DFT results

- wurtzite GaN (space group P63mc), Li on Ga's site next to Si on Ga's site, charge +1, spin 1, about C1 symmetry, nucleus: Ga with 4 N at 1.93 to 1.95 Å, 1.95 Å from the atom with the most spin: r2SCAN on HSE06 geometries ⁶⁹Ga quadrupolar coupling constant C_Q 11.7 MHz, Voronoi spin population of the atom -0.006 electrons